DFT results

r2SCAN run on NbMo₂ (space group No. 164), neutral vacancy on the Nb sublattice (V_Nb), 27-atom supercell finished: mean density of states in a window of roughly ±0.4 eV centred on EF = 0.638 states/eV per atom